Calculated properties

formula & case & functional & E(ε) − E(0) [meV per atom] & average in-plane stress (tensile positive) [GPa] \\
\hline
trigonal Te & +3% biaxial strain in the (0001) plane, other dimensions held & PBE+D3(BJ) & 11.19 & 1.706 \\